HISS + one-dimensional multiphonon theory with HSE06 coupling gives the Cu_Si defect in 3C-SiC (net magnetization 2 μB (q = +1), 3 μB (q = 0)) (remark: the spin is unsure; such values missed their lab check badly, and real capture can be far faster) a direct multiphonon capture cross-section at 300 K (hole capture at charge 0) of 7.1e-15 cm².